gallium zinc oxide (amorphous, 5 Ga per 1 Zn), Ga atom (neighbours O at 1.81, 1.84 and 1.86 Å; nearest metal Ga at 2.73 Å; 1.86 Å from the defect) with the most spin in its sphere at an O vacancy with one H 2.2 Å away (charge 0; as H on metal; the missing O was bonded to 2 Ga and 1 Zn; the metals nearest to the vacant site are Ga at 1.8 Å, Ga at 2.0 Å, Zn at 2.4 Å, Ga at 3.1 Å and Ga at 3.1 Å); r2SCAN (remark: a learned potential made the glass; this form is never the stable one in HSE06); N_s↑ − N_s↓ in the atom's PAW sphere 0.051 electrons; spin-up minus spin-down p occupancy of the atom's PAW sphere 0.090 electrons; n_d↑ − n_d↓ in the atom's PAW sphere 0.017 electrons
monoclinic InGaZnO4 (indium gallium zinc oxide) [P2/m, #10], Vac_{O}–Zn_{Ga} center, Ga and Zn ordered in rows, charge 0, spin 1/2, on the O site with 2 Ga and 2 Zn at a mean 1.99 Å, about Cs symmetry, nucleus: Zn with 4 O at 1.97 to 2.12 Å, part of the defect, 3.35 Å from the atom with the most spin; HSE06 (remark: this charge is never the stable one); zinc-67 nuclear quadrupole coupling constant (NQCC) 37.3 MHz; η 0.08; local spin population from Voronoi analysis 0.121 electrons; N_s↑ − N_s↓ in the atom's PAW sphere 0.014 electrons; site-projected net spin of p character (PAW sphere) 0.016 electrons; atomic d spin population ρ_d (PAW sphere) 0.007 electrons
bare Cu(110) substrate, ordered monolayer of the carboxylic acid C13H26O2 (R-COOH → RCOO* + ½ H2, R = dodecyl), 3.72 molecules/nm², 1 per cell; rev-vdW-DF2; n(gauche) for the tail bonds 0 per cell; mean number of adsorbate–substrate bonds 2 per molecule; average adsorbate–substrate bond length d(O–Cu) 1.94 Å
decomposition of *HCOOH to *HCO and *OH on C6H6-modified Mo(321) (C6H6 coverage 1.2 nm⁻²), supercell area of 1.67 nm²; RPBE//rev-vdW-DF2 (remark: any barrier to entering the layer is left out); transition-state level on the energy profile, with the gas-phase reactant as zero -0.58 eV
amorphous oxide with a metal composition of In:Ga:Zn = 1:2:1, O atom (bonded to 1 In, 2 Ga and 1 Zn at 1.88 to 2.30 Å), pristine, quenched model 6; r2SCAN with semicore states (remark: such values missed their lab check; a learned potential made the glass); electric quadrupole coupling constant C_Q of the O-17 nucleus -3.18 MHz
hexagonal GaN, Tc dopant on a Ga site, charge +1, spin 1/2, about Cs symmetry, nucleus: Tc with 4 N at 1.92 to 2.01 Å, part of the defect and with the most spin; HSE06; local spin population from Voronoi analysis 0.788 electrons; N_s↑ − N_s↓ in the atom's PAW sphere 0.004 electrons; site-projected net spin of p character (PAW sphere) -0.002 electrons; atomic d spin population ρ_d (PAW sphere) 0.740 electrons
reconstructed variant of F-bearing amorphous HfO2, recoil ejection of F from the surface, F sitting 1.66 Å below the top atom, 2-fold coordinated to substrate Hf, one run after a 10.02 eV kick straight out along the normal, lateral cell area 1.19 nm², 0 K; r2SCAN molecular dynamics (remark: a learned potential made the glass); restoring force on the fluorine atom at t = 5.45 fs 3.63 eV/Å; restoring force on the fluorine atom at t = 11.47 fs 4.25 eV/Å; restoring force on the fluorine atom at t = 17.28 fs 3.30 eV/Å; restoring force on the fluorine atom at t = 25.46 fs 2.06 eV/Å; restoring force on the fluorine atom at t = 34.97 fs 1.24 eV/Å; restoring force on the fluorine atom at t = 43.86 fs 0.82 eV/Å
tetragonal HfSiO4 [I41/amd, #141], Au interstitial migration, path: the lowest for long-range travel along one line, charge -1; HSE06 (remark: a rival form or path lies close; not checked against measurements); lowest eigenvalue of the saddle-point elastic dipole tensor relative to the orientation-averaged ground state (positive for lattice expansion) -3.9 eV; middle eigenvalue of ΔP = P_saddle − ⟨P_ground state⟩, with ⟨ ⟩ the average over orientations (positive for lattice expansion) -1.0 eV; largest eigenvalue of ΔP_ij = P_ij(saddle) − ⟨P_ij(ground state)⟩ averaged over orientations (positive for lattice expansion) 10.0 eV